First-principles data

free-standing (111) slab of nonpolar orthorhombic (Pbcn) ZrO2 with 8 cation layers, Miller indices referred to a 5.0 × 5.6 × 5.2 Å cell, clean surface; r²SCAN on r²SCAN+rVV10 geometries (remark: not checked against measurements; the Pbcn crystal isn't quite a minimum; it may have no barrier to the lower form; only metastable); surface energy (mean of both faces): 1.32 J/m²; energy relative to the bulk monoclinic (P21/c) phase: 374.3 meV per cation; magnitude of the difference between its faces' vacuum levels: 0.01 eV
a free-standing (111) film of 5 cation layers cut from monoclinic (P21/c) HfO2, with 3 HCl taken up on each face per 49 Å² cell; r²SCAN+rVV10 (remark: not checked against measurements); surface energy (mean of both faces, relative to the crystal and free HCl at 0 K): 0.19 J/m²; energy relative to the bulk monoclinic (P21/c) phase and free HCl at 0 K: 57.9 meV per cation; energy change from the bare film (per HCl taken up, negative if favorable): -1.556 eV
freestanding Hf0.5Zr0.5O2 membrane with (001) faces and 6 cation layers, derived from the antipolar orthorhombic Pbca polymorph, orientation given for a 10.0 Å × 5.2 Å × 5.1 Å cell, alternating hafnium and zirconium planes, biaxial strain ε = +3%, bare surfaces; r²SCAN+rVV10 (remark: not checked against measurements); surface energy (mean of both faces, relative to the equally strained crystal): 1.98 J/m²; energy relative to the bulk monoclinic (P21/c) phase without strain: 686.1 meV per cation; energy of the equally strained crystal that it was cut from relative to the bulk monoclinic (P21/c) phase without strain: 111.3 meV per cation; magnitude of the difference between its faces' vacuum levels: 0.00 eV
hexagonal Si2V [P6222, #180], (10-13) surface, outer planes as cut: Si2/V/Si2/Si at depths of 0.0/0.3/0.6/0.9 Å; optB88-vdW//rev-vdW-DF2 (remark: not checked against measurements); surface energy (at mid-range chemical potentials): 2.32 J/m²
self-supporting (101)-cut sheet of tetragonal anatase (I41/amd) TiO2 made up of 5 layers of cations, clean surface; PBEsol on r²SCAN+rVV10 geometries (remark: not checked against measurements); surface energy (mean of both faces): 0.59 J/m²; magnitude of the difference between its faces' vacuum levels: 0.01 eV
cubic MgO (100) slab model (rock salt, Fm-3m, 8 cation layers, no substrate), 2 adsorbed HCl per face in a 2×2 cell (35 Å²); one-shot HSE06 on r²SCAN+rVV10 orbitals and geometries (remark: not checked against measurements); surface energy (mean of both faces, relative to the crystal and free HCl at 0 K): 0.37 J/m²; energy relative to the bulk rock salt (Fm-3m) phase and free HCl at 0 K: 50.8 meV per cation; energy change from the bare film (per HCl taken up, negative if favorable): -0.666 eV